Calculated properties

ReFeB₂ [Amm2, orthorhombic], on the lattice of MnFeB2
functional: r2SCAN meta-GGA
total magnetic moment per atom: 0.48 μ_B/atom